Calculations on tetragonal intermetallic WCu2Al [P4/mmm, no. 123] with PET-OMAD-S (machine-learned potential) (remark: doubtful: it relaxed to a cell whose proportions differ from the given one's by over 8%) yield a VRH shear modulus G of 65.93 GPa, a polycrystalline Young's modulus (Hill) of 174.5 GPa, an elastic stiffness coefficient c11 of 269.9 GPa, an elastic stiffness coefficient c12 of 107.4 GPa, an elastic stiffness coefficient c13 of 145.5 GPa and an elastic stiffness coefficient c33 of 171.1 GPa.
With MACE-MPA-0 (machine-learned potential), we obtain for tetragonal intermetallic HfNi2Cu [P4/mmm, no. 123] a VRH shear modulus G of 56.60 GPa, a polycrystalline Young's modulus (Hill) of 151.1 GPa, an elastic stiffness coefficient c11 of 190.3 GPa, an elastic stiffness coefficient c12 of 139.2 GPa, an elastic stiffness coefficient c13 of 119.7 GPa and an elastic stiffness coefficient c33 of 239.4 GPa.
With GGA-PBEsol, we obtain for cubic intermetallic LiYRhBi [F-43m, no. 216] a VRH shear modulus G of 45.53 GPa, a polycrystalline Young's modulus (Hill) of 117.7 GPa, an elastic stiffness coefficient c11 of 138.7 GPa, an elastic stiffness coefficient c12 of 72.57 GPa, an elastic stiffness coefficient c44 of 56.40 GPa and a Poisson's ratio ν_H in the Hill approximation of 0.293.
Calculations on rhombohedral intermetallic Sc2Fe3Ir [R-3m, no. 166] with HSE06 (remark: doubtful) yield a VRH shear modulus G of 78.67 GPa, a polycrystalline Young's modulus (Hill) of 197.0 GPa, an elastic stiffness coefficient c11 of 222.7 GPa, an elastic stiffness coefficient c12 of 79.70 GPa, an elastic stiffness coefficient c13 of 83.38 GPa and an elastic stiffness coefficient c33 of 256.0 GPa.
With PET-OMAD-S (machine-learned potential), we obtain for Cs2Rb2BeAsP [R3m] a VRH shear modulus G of 5.31 GPa, a polycrystalline Young's modulus (Hill) of 14.31 GPa, a highest Γ-point phonon frequency of the simulation cell of 812.6 cm^-1, a Poisson's ratio ν_H in the Hill approximation of 0.348, an aggregate compressional wave velocity V_P of 2.578 km/s and a S-wave velocity of the polycrystalline material of 1.245 km/s.
Calculations on NaCuSe [P63/mmc] with PET-OMat-S (machine-learned potential) yield a VRH shear modulus G of 19.66 GPa, a polycrystalline Young's modulus (Hill) of 50.22 GPa, an elastic stiffness coefficient c11 of 113.8 GPa, an elastic stiffness coefficient c12 of 51.18 GPa, an elastic stiffness coefficient c13 of 13.77 GPa and an elastic stiffness coefficient c33 of 32.81 GPa.
With SevenNet-0 (machine-learned potential), we obtain for hexagonal titanium copper gallium carbide Ti4CuGaC2 [P-6m2, no. 187] (remark: doubtful: the cell is unstable against strain in DFT) a VRH shear modulus G of 64.31 GPa, a polycrystalline Young's modulus (Hill) of 165.7 GPa, an elastic stiffness coefficient c11 of 238.5 GPa, an elastic stiffness coefficient c12 of 108.5 GPa, an elastic stiffness coefficient c13 of 79.76 GPa and an elastic stiffness coefficient c33 of 180.7 GPa.
Calculations on tetragonal Mg4P2O [I4/mmm, no. 139] with GGA-PBEsol yield a VRH shear modulus G of 57.13 GPa, a polycrystalline Young's modulus (Hill) of 140.9 GPa, an elastic stiffness coefficient c11 of 177.2 GPa, an elastic stiffness coefficient c12 of 28.41 GPa and an elastic stiffness coefficient c13 of 54.58 GPa.
Calculations on orthorhombic intermetallic Ta2NbCo6Ga3 [Immm, no. 71] with MACE-MPA-0 (machine-learned potential) yield a VRH shear modulus G of 57.20 GPa, a polycrystalline Young's modulus (Hill) of 158.2 GPa, a highest Γ-point phonon frequency of the simulation cell of 239.9 cm^-1, a ΔH_mix relative to TaCo2Ga (Fm-3m) and NbCo2Ga (Fm-3m) of -1.796 meV/atom, a Poisson's ratio ν_H in the Hill approximation of 0.383 and an aggregate compressional wave velocity V_P of 5.280 km/s.
With PET-OMat-S (machine-learned potential), we obtain for trigonal magnesium lead sulfide Mg2PbS3 [P-3m1, no. 164] a VRH shear modulus G of 40.11 GPa, a polycrystalline Young's modulus (Hill) of 99.84 GPa, an elastic stiffness coefficient c11 of 111.5 GPa, an elastic stiffness coefficient c12 of 39.23 GPa, an elastic stiffness coefficient c13 of 39.44 GPa and an elastic stiffness coefficient c33 of 128.1 GPa.
Calculations on orthorhombic scandium nickel phosphide Sc2NiP [Amm2, no. 38] with PET-OMat-S (machine-learned potential) yield a VRH shear modulus G of 61.11 GPa, a polycrystalline Young's modulus (Hill) of 154.1 GPa, a Poisson's ratio ν_H in the Hill approximation of 0.261, an aggregate compressional wave velocity V_P of 6.529 km/s, a S-wave velocity of the polycrystalline material of 3.712 km/s and a Debye temperature (elastic) of 479.6 K.
With GGA-PBEsol, we obtain for cubic FrCsAgAlCl6 [F-43m, no. 216] a VRH shear modulus G of 11.74 GPa, a polycrystalline Young's modulus (Hill) of 31.52 GPa, an elastic stiffness coefficient c11 of 44.67 GPa, an elastic stiffness coefficient c12 of 27.79 GPa and an elastic stiffness coefficient c44 of 14.64 GPa.